* α-cristobalite SiO2(101) with a trimethylsiloxy grafting density of 2.4 nm⁻² and 2.4 OH groups per nm², band of the rock of CH3 bonded to Si (mixed with the Si-C stretch of CH3 bonded to Si; the 3rd highest in wavenumber of 3 such; one mode per cell) at the reacting site before the step O-H* + HfCl4 → O-HfCl3* + HCl, 1.6 nm² cell: r²SCAN+rVV10 (remark: not checked against measurements; one of several forms of this termination) absolute IR intensity A per cell (E-field perpendicular to the surface) 0.2 km/mol
* otherwise H-passivated Si(001)-(2×1) surface, band of the symmetric Ge-H stretch of GeH2 bonded to two Ge (one mode per cell) at the reacting site after the step Ge2H6(g) → Ge2H5* + H* (at the two atoms of one dimer (bare Ge and bare Ge)), 2.4 nm² cell: DFT-PBEsol (remark: not checked against measurements; the product may have lower forms; rough, from few k-points) in-plane IR intensity per cell (x + y) 74 km/mol
* hydroxylated monoclinic HfO2(-111), with 2.3 terminal OH and 2.3 bridging OH per nm², band of the antisymmetric Ti-Cl stretch of Cl bonded to Hf and Ti (mixed with the antisymmetric Hf-O stretch of OH bonded to two Hf; one mode per cell) at the reacting site after the step O-H* + TiCl4 → O-TiCl3* + HCl, 1.3 nm² cell: DFT-PBEsol (remark: not checked against measurements; the product may have lower forms; less sure, as it couples to atoms that were held; rough, from few k-points) in-plane IR intensity per cell (x + y) 12 km/mol